First-principles data

formula & space group & system & functional & remark & result \\
\hline
Au$_3$Cs$_2$ & Immm & - & rev-vdW-DF2 & - & ρ 9.06 g/cm^3; energy above the lowest-energy combination of other phases -2 meV/atom; density of states at the Fermi level 0.22 per eV per atom \\
GaInF$_6$ & Pn-3 & - & DFT-r2SCAN & - & electronic dielectric permittivity ε$_{el}$ (r2SCAN meta-GGA) 2.16 \\
GaYLuSbO$_7$ & C2/c & - & DFT-r2SCAN & - & mean atomic volume 12.1 Å^3/atom \\
NbZrO$_3$N & Pca2$_1$ & - & DFT-HSE06 & - & calculated smallest valence-to-conduction band separation at the same k-point 3.09 eV; calculated E$_g$^SOC 3.05 eV; ρ 6.35 g/cm^3; energy above the lowest-energy combination of other phases 37 meV/atom \\
SnCoMn & Cmcm & - & DFT-r2SCAN & - & G 58 GPa; E 146 GPa \\
MoAlO$_4$ & Cmmm & - & Boltzmann equation in r²SCAN+U & without scattering by spins & κ$_{lat}$ anisotropy ratio (max/min) at 300 K from BTE calculations using r2SCAN with a Hubbard U correction 1.31; smallest principal value of the lattice thermal conductivity tensor at 300 K from the Boltzmann transport equation with r²SCAN+U 18.24 W m-1 K-1; r2SCAN+U direction-averaged lattice thermal conductivity κ$_L$ at 300 K 21.81 W m-1 K-1 \\
Zn3Se2Cl2 & P-4m2 & - & DFT-HSE06 & - & mean atomic volume 26.1 Å^3/atom \\
Cs2NaSn3Sb3 & P3m1 & - & r²SCAN+rVV10 & - & mean atomic volume 37.6 Å^3/atom \\
NaAg3Ni2O6 & R-3c & - & DFT-r2SCAN & - & magnetic moment 0.00 Bohr magnetons per atom \\
Al$_4$Na$_{11}$KF$_{24}$ & P1 & - & r²SCAN, of the electrons alone, at long wavelengths & - & optical birefringence 0.001; refraction index 1.361 \\
Au$_3$Zn$_2$CuSi$_2$Te$_8$ & P-4 & temperature: 600, bands: hse06, carriers: holes, doping: 19 & strained cells' levels (r²SCAN, without spin-orbit coupling) & - & hole deformation potential 2.3 eV \\
ZrRhSn & Cm & - & DFT-r2SCAN & - & mean atomic volume 20.4 Å^3/atom \\
InTl$_2$ & Immm & - & optB86b-vdW & - & mean atomic volume 28.4 Å^3/atom \\
Ca3Sc4O8 & Cmcm & - & DFT-r2SCAN & - & bulk modulus K 149 GPa \\
orthorhombic Y$_7$O$_6$F$_9$ & - & - & DFT-r2SCAN & - & formation energy per atom -4.24 eV/atom \\
ScCuSrTe$_3$ & Cmcm & - & DFT-HSE06 & - & calculated smallest valence-to-conduction band separation at the same k-point 1.22 eV \\